{"formula": "plattnerite (PbO₂)", "case": "at a temperature of 300 K", "xc": "DFT (r2SCAN)", "frequency below which heat is carried (50%) [cm-1]": 69, "frequency below which heat is carried (90%) [cm-1]": 178}